Calculated properties

At the PET-MAD-S 1.6 (machine-learned potential) level, KSbSe2 in P2/c shows an incompressibility of 16 GPa.
At the PET-OMat-S (machine-learned potential) level, TiTaNbMo3 in Cmm2 shows an incompressibility of 198 GPa.
At the PBEsol level, GaAs shows an incompressibility of 69 GPa. In experiments on it, the bulk modulus is 75.5 GPa (zincblende, 300 K).
According to PBE+D3(BJ), ZrSnS4 in P2/m has an incompressibility of 35 GPa.
According to MACE-MPA-0+D3(BJ) (machine-learned potential), Na2BiSbO6 in R3 has an incompressibility of 77 GPa.
According to PET-OMat-S (machine-learned potential), TaVNbWO8 in Imm2 has an incompressibility of 185 GPa.
At the PET-MAD-S 1.6+D3(BJ) (machine-learned potential) level, Bi2Sb2Se3S3 in Cm shows an incompressibility of 38 GPa.
At the PBE level, Pb2Cd2SSe3 in Pm shows an incompressibility of 53 GPa.
According to PET-OMat-S (machine-learned potential), Y3LuNi4Sb4 in P-43m has an incompressibility of 93 GPa.
According to GFN1-xTB (tight binding), Cu4Br3Cl in P-43m has an incompressibility of 53 GPa.
According to RPBE, Sr3In in Fm-3m has an incompressibility of 18 GPa.
At the PBE level, Na3AgLi4Se4 in P-43m shows an incompressibility of 32 GPa.
According to MACE-MPA-0 (machine-learned potential), In3Ga3As5P in Cm has an incompressibility of 56 GPa.
According to SevenNet-l3i5 (machine-learned potential), Ni4Mn3Al in Im-3m has an incompressibility of 162 GPa.
At the SevenNet-0 (machine-learned potential) level, SrCaPt2Cd in Imm2 shows an incompressibility of 69 GPa.
At the MACE-MPA-0+D3(BJ) (machine-learned potential) level, CdSnO3 in C2/m shows an incompressibility of 101 GPa. In experiments on CdSnO3 (phase not stated), the bulk modulus is 185 GPa.